HISS gives LaAgAl4Ge2 [R-3m] a density of states within about 0.2 eV of the Fermi level of 0.172 states/eV per atom.

r2SCAN predicts that a (001)-oriented surface of TaW3Si8 [C2/m] (4.0 Å thick layer) has a density of states within about 0.2 eV of the Fermi level of 0.783 states/eV per atom.